Simulation summary

We ran PBEsol on Al₆AsSb₅ (Pm, monoclinic) and found that its directionally averaged hole effective mass (harmonic mean) is 0.178 m_0.

We ran PBEsol on AlScO3 (P3m1) (at 4.5 GPa) and found that its directionally averaged hole effective mass (harmonic mean) is 1.384 m_0.

When NbTiBaKO₆ (F4̄3m, cubic) is calculated with WC (remark: doubtful), the directionally averaged hole effective mass (harmonic mean) is 1.332 m_0.

When 10H-SiC (P3m1, trigonal) (pressure: 10 GPa) is calculated with GFN1-xTB (tight binding), the directionally averaged hole effective mass (harmonic mean) is 1.061 m_0. Experiment gives SiC (alpha, wurtzite, P63mc) at ambient pressure a hole mass of 1 m_e (300 K).